First-principles data

Task: estimate the transition-state theory on optB88-vdW//r2SCAN+rVV10 result for the reaction Hf(MeCp)2Me2 → C14H19Hf* + H* (by C-H scission; Hf(MeCp)2Me2 = dimethylbis(methylcyclopentadienyl)hafnium) at a full inhibitor layer of butanethiol (bound by BuSH → C4H9S* + ½ H2; 6.1 per nm²) on bare W(110) (1.48 nm² cell, gas at 10 Pa) (remark: not checked against measurements; from a constrained structure, not a true saddle; the inhibitors move aside, over an unknown barrier; with estimated vibrations).
Answer: log10(k/s⁻¹) from the adsorbed state at 250 °C -55.3

Q: What does rev-vdW-DF2//r2SCAN+rVV10 give for the reaction Ru(tmm)(CO)3 → Ru(tmm)(CO)2* + CO* (Ru(tmm)(CO)3 = tricarbonyl(trimethylenemethane)ruthenium) at a full inhibitor layer of aniline (bound by aniline → C6H6N* + ½ H2; 3.9 per nm²), less one molecule per cell, on bare Cu(100) (1.01 nm² cell) (remark: not checked against measurements; the inhibitors move aside, over an unknown barrier)?
A: The reaction energy to the adsorbed products, relative to the separated reactants is 0.20 eV.

Q: What does optB88-vdW//r2SCAN+rVV10 give for bis(ethylcyclopentadienyl)ruthenium adsorbed on a full inhibitor layer of aniline (bound by aniline → aniline*; 1.3 per nm²), less one molecule per cell, on clean Ir(111) (surface cell area 1.59 nm²) (remark: not checked against measurements)?
A: The molecular ΔE_ads (negative for binding) is -1.31 eV.

Task: estimate the transition-state theory on rev-vdW-DF2//r2SCAN+rVV10 result for bis(hexafluoroacetylacetonato)copper adsorbed on a full inhibitor layer of aniline (bound by aniline → C6H6N* + ½ H2; 1.9 per nm²), less one molecule per cell, on clean Ru(0001) (surface cell area 1.57 nm²) (remark: not checked against measurements; with estimated vibrations).
Answer: activation energy for molecular desorption from the Arrhenius equation at 250 °C 3.42 eV, base-10 logarithm of the rate constant for desorption of the intact molecule in s⁻¹ at 150 °C -19.4, base-10 logarithm of the rate constant for desorption of the intact molecule in s⁻¹ at 250 °C -11.6 and base-10 logarithm of the rate constant for desorption of the intact molecule in s⁻¹ at 350 °C -6.3

Q: What does transition-state theory on r2SCAN+rVV10 give for the reaction O-H* + Hf(MeCp)2Me(OMe) → O-Hf(MeCp)2Me* + MeOH (Hf(MeCp)2Me(OMe) = methoxo(methyl)bis(methylcyclopentadienyl)hafnium) at a full inhibitor layer of ethanol (bound by EtOH + OH* → C2H5O* + H2O; 5.9 per nm²), less one molecule per cell, on amorphous HfO2 with 6.7 OH/nm² (lateral cell area 1.19 nm², under 10 Pa of gas) (remark: not checked against measurements; a spectator ligand has slipped on or left its metal; one patch of a glass that a learned potential made; with estimated vibrations)?
A: The log10 of the pre-exponential factor for the reaction from the adsorbed state in s⁻¹ at 250 °C is 10.8 and the log10(k/s⁻¹) from the adsorbed state at 250 °C is -16.2.

Task: estimate the transition-state theory on HSE06-D3(BJ)//r2SCAN+rVV10 result for H2 adsorbed on wurtzite CoO(0001) with 5.7 bridging OH per nm² (a model of cobalt's native oxide), carrying the product of Mo(CO)6 → Mo(CO)5* + CO (lateral cell area 1.40 nm², under 10 Pa of gas) (remark: not checked against measurements).
Answer: log10 θ_mol,eq (fractional, non-reactive) at 250 °C -7.4

Task: estimate the transition-state theory on optB88-vdW//r2SCAN+rVV10 result for the reaction O-[C3H9Si]* + MoCl5 → O-MoCl4* + [C3H9Si]Cl at a full inhibitor layer of (dimethylamino)trimethylsilane (bound by SiMe3(NMe2) + H* → SiC3H9* + C2H7N; 2.3 per nm²) on hydroxylated rutile SnO2(110), with 4.7 terminal OH and 4.7 bridging OH per nm² (1.29 nm² cell, gas at 10 Pa) (remark: not checked against measurements; from a constrained structure, not a true saddle; sensitive to the slab's thickness; with estimated vibrations).
Answer: log10(k/s⁻¹) from the adsorbed state at 400 °C -11.2

Task: estimate the transition-state theory on r2SCAN+rVV10 result for triisobutylaluminium adsorbed on a full inhibitor layer of butanethiol (bound by BuSH → C4H9S* + ½ H2; 5.9 per nm²), less one molecule per cell, on clean Mo(110) (lateral cell area 1.54 nm², under 10 Pa of gas) (remark: not checked against measurements; with estimated vibrations).
Answer: log10 θ_mol,eq (fractional, non-reactive) at 250 °C -10.1

Task: estimate the transition-state theory on optB88-vdW//r2SCAN+rVV10 result for the reaction MoCl5 → MoCl4* + Cl* at a full inhibitor layer of phenol (bound by phenol → C6H5O* + ½ H2; 5.6 per nm²), less one molecule per cell, on bare TiN(100) (1.78 nm² cell, gas at 10 Pa) (remark: not checked against measurements; each molecule is taken to wait as the bound ion; from a constrained structure, not a true saddle; the top may be a constrained point on the way into the layer; with estimated vibrations).
Answer: base-10 logarithm of the reverse rate coefficient in s⁻¹ at 400 °C -9.8 and log10 of the fraction of impinging molecules that react at 400 °C -8.4

Q: What does transition-state theory on r2SCAN+rVV10 give for the reaction Si-H* + Ru(tmm)(CO)3 → Si-Ru(CO)3(tmm·H)* (Ru(tmm)(CO)3 = tricarbonyl(trimethylenemethane)ruthenium) at a full inhibitor layer of (dimethylamino)trimethylsilane (bound by SiMe3(NMe2) + H* → SiC3H9* + C2H7N; 3.4 per nm²), less one molecule per cell, on Si(100)-(2×1), with one OH and one H on each dimer, and every OH on the same side of the row (1.18 nm² cell, gas at 10 Pa) (remark: not checked against measurements; the product can fall back, so it assumes a further step that takes 1 s; with estimated vibrations)?
A: The log₁₀ of the net reaction rate per surface site (s⁻¹) at 150 °C, side reactions ignored is -27.8, the log₁₀ of the net reaction rate per surface site (s⁻¹) at 250 °C, side reactions ignored is -24.3 and the log₁₀ of the net reaction rate per surface site (s⁻¹) at 350 °C, side reactions ignored is -22.7.

Q: What does r2SCAN+rVV10 give for the reaction Mo(CO)6 → Mo(CO)5* + CO at a full inhibitor layer of (dimethylamino)dimethyl(octyl)silane (bound by SiMe2(nOct)(NMe2) + H* → SiC10H23* + C2H7N; 2.8 per nm²), less one molecule per cell, on amorphous SiO2 with 4.1 OH/nm² (surface cell area 1.45 nm²) (remark: one patch of a glass that a learned potential made; the reference layer relaxed to a lower form; the slab has a lower form)?
A: The Bader charge on the reacting O atom in the transition state is -1.49 e, the Bader charge on the reacting Mo atom in the transition state is 1.46 e and the Bader charge on the reacting C atom in the transition state is 1.16 e.

Q: What does transition-state theory on r2SCAN+rVV10 give for tetraisopropoxohafnium adsorbed on bare Pt(111) (1.67 nm² cell, gas at 10 Pa) (remark: its electronic state is in doubt)?
A: The log10 θ_mol,eq (fractional, non-reactive) at 250 °C is 0.0.

Task: estimate the HSE06-D3(BJ)//r2SCAN+rVV10 result for the reaction N-H* + Hf(NMe2)4 → N-Hf(NMe2)3* + HNMe2 (Hf(NMe2)4 = tetrakis(dimethylamido)hafnium) at a full inhibitor layer of octylphosphonic acid (bound by OctPO3H2 + NH2* → PC8H18O3* + NH3; 4.3 per nm²), less one molecule per cell, on a-Si3N4 with 4.3 NH2/nm² and 4.3 NH/nm² (surface cell area 1.16 nm²) (remark: not checked against measurements; from a constrained structure, not a true saddle; its edge-sharing tetrahedra may be unusually reactive; one patch of a glass that a learned potential made; the reference layer relaxed to a lower form; the slab has a lower form).
Answer: E_TS relative to the separated reactants 4.74 eV, E_a from the adsorbed state 5.41 eV and E_TS(inhibited) − E_TS(uninhibited), each at its best site 5.67 eV

Q: What does r2SCAN+rVV10 give for the reaction O-H* + Ru(EtCp)(dmpd) → O-Ru(dmpd)* + EtCpH (Ru(EtCp)(dmpd) = (2,4-dimethylpentadienyl)(ethylcyclopentadienyl)ruthenium) on amorphous WO3 with 4.1 OH/nm² (model of the native oxide on W) (surface cell area 1.46 nm²) (remark: this method missed its lab check on barriers; one patch of a glass that a learned potential made)?
A: The E_a from the adsorbed state is 0.77 eV and the E_TS relative to the separated reactants is -0.33 eV.

Q: What does r2SCAN+rVV10 give for (1,3-cyclohexadiene)(p-cymene)ruthenium adsorbed on hydroxylated monoclinic ZrO2(-111), with 4.5 bridging OH per nm² (1.33 nm² cell)?
A: The Δμ per cell on adsorption (positive for positive end outward) is 0.42 e Å, the vibrational zero-point term in the adsorption energy is 0.04 eV and the entropy change on adsorption (harmonic approximation, 250 °C, 1 bar) is -208 J/(mol K).

Task: estimate the r2SCAN+rVV10 result for the reaction MoOCl4 → MoOCl3* + Cl* on bare NiAl(110) (0.92 nm² cell) (remark: this method missed its lab check on barriers).
Answer: E_a from the adsorbed state 0.02 eV and E_TS relative to the separated reactants -3.21 eV